Calculated properties

r2SCAN+U predicts that double perovskite MoMgBa₂O₆ has a magnetic moment of 0.00 μB per atom. r²SCAN predicts that PtPaP (No. 187) has a volume of 19.0 Å³ per atom. PBEsol predicts that Mo₂Ti₃Si₃N (No. 193) has a mean linear thermal expansion at 300 K in the full quasi-harmonic approximation by PBEsol of 6.9 10⁻⁶/K and a share of the other modes' expansion at 300 K that stiffening modes cancel, by PBEsol of 0.0 %. r2SCAN+rVV10 predicts that IrTeI (No. 11) has a magnetic moment of 0.00 μB per atom.